Ca$_{5}$Au$_{5}$Zn$_{2}$ intermetallic in C2/m was studied in DFT (r2SCAN), where its nearest-neighbour bond length d(Au–Zn) equals 2.56 Å, its first-neighbor distance r(Au–Au) equals 2.87 Å, its nearest-neighbour bond length d(Ca–Au) equals 3.05 Å and its nearest-neighbour bond length d(Ca–Zn) equals 3.09 Å.
Within DFT (r2SCAN), PmSmHo$_{2}$N$_{4}$ (promethium samarium holmium nitride) in P2/m is found to have a nearest-neighbour bond length d(Ho–N) of 2.45 Å, a nearest-neighbour bond length d(Sm–N) of 2.51 Å and a nearest-neighbour bond length d(Pm–N) of 2.52 Å.
Within DFT (r2SCAN), Zr$_{2}$PdAu$_{3}$ intermetallic in P4mm is found to have a nearest-neighbour bond length d(Zr–Au) of 2.83 Å, a nearest-neighbour bond length d(Pd–Au) of 2.86 Å and a nearest-neighbour bond length d(Zr–Pd) of 2.87 Å.
Within DFT (r2SCAN), Mg12Pd5Ga2 in C2/m is found to have a nearest-neighbour bond length d(Pd–Ga) of 2.53 Å, a nearest-neighbour bond length d(Mg–Pd) of 2.65 Å and a first-neighbor distance r(Pd–Pd) of 2.75 Å.